Simulation summary

Crystal  Theory  Remark  Effective work function [eV]
crystalline Mo$_{3}$TaN$_{4}$/amorphous HfSiO$_{4}$  r2SCAN meta-GGA  a learned potential made the glass; this method failed its lab check  3.891